DFT-PBEsol gives the (314̄1) twin boundary of hexagonal close-packed Zr (remark: not checked against measurements; a lower structure may exist; may depend on the cell's size; the boundary is a wide layer) a work of separation, W_sep of 3.24 J/m^2. RPBE predicts that the (213̄2) twin in WC-type TaN (remark: not checked against measurements; the cut leaves faces that lie above the crystal's plain ones) has a work of separation, W_sep of 3.15 J/m^2. DFT-PBEsol gives the junction with 6.8 Cl atoms per nm² sandwiched between (001)-oriented C54 TiSi₂ electrodes (stacking order from bottom to top, parallel close-packed directions, axes chosen so that a < b < c) (remark: the same calculation in r2SCAN missed its lab check; an idealized interface; the parted faces rebuild; a lower structure may exist) a separation energy per unit area at the weakest plane of 0.49 J/m^2. RPBE predicts that the Σ17 (410)[001] symmetric tilt grain boundary in L12 Al3Sc (remark: not checked against measurements) has a work of separation, W_sep of 1.87 J/m^2. RPBE predicts that the (213̄4) twin boundary of hexagonal close-packed Ti (remark: not checked against measurements; the boundary is a wide layer) has a work of separation, W_sep of 3.12 J/m^2. DFT-r2SCAN gives the Σ3 (445̄)/(2̄2̄7) [11̄0] asymmetric tilt GB in bcc W (remark: not checked against measurements) a work of separation, W_sep of 6.67 J/m^2. DFT-PBEsol gives the (32-54) twin boundary in hcp Ru (remark: not checked against measurements) a work of separation, W_sep of 5.15 J/m^2. RPBE predicts that the (31-41) twin boundary in hcp Os (remark: not checked against measurements) has a work of separation, W_sep of 4.94 J/m^2. DFT-r2SCAN predicts that the (433) twin boundary in C11b WSi2 (remark: not checked against measurements) has a work of separation, W_sep of 3.31 J/m^2. DFT-PBEsol gives the Σ5 (210)[001] symmetric tilt grain boundary in fluorite CoSi2 (remark: not checked against measurements; may include another fault beside the boundary; a lower structure may exist) a work of separation, W_sep of 3.39 J/m^2. DFT-r2SCAN predicts that the Σ37 (610)[001] symmetric tilt grain boundary in CsCl-type IrAl (remark: not checked against measurements) has a work of separation, W_sep of 4.10 J/m^2. DFT-r2SCAN predicts that the Σ21 (111) twist grain boundary in diamond-cubic C (remark: not checked against measurements; the cut leaves faces that lie above the crystal's plain ones) has a work of separation, W_sep of 7.02 J/m^2.